{"formula": "tetragonal CeRu2Ge2", "sg": "I4/mmm", "xc": "r²SCAN+rVV10", "highest plasma frequency of any direction [eV]": 4.53, "difference between the highest and the lowest plasma frequency [eV]": 2.03}
{"formula": "orthorhombic Ba3MgTl", "sg": "Cmcm", "xc": "r²SCAN+rVV10", "highest plasma frequency of any direction [eV]": 2.90}
{"formula": "rhombohedral AgAsSe2", "sg": "R-3m", "xc": "r²SCAN+rVV10", "highest plasma frequency of any direction [eV]": 0.37}
{"formula": "tetragonal ZrGeSb", "sg": "P4/nmm", "xc": "r²SCAN+D4", "highest plasma frequency of any direction [eV]": 5.24, "resistivity times mean free path [10⁻¹⁶ Ω m²]": 18.7, "resistivity times mean free path, along the best axis [10⁻¹⁶ Ω m²]": 13.8, "resistivity times mean free path, along the worst axis [10⁻¹⁶ Ω m²]": 62.9}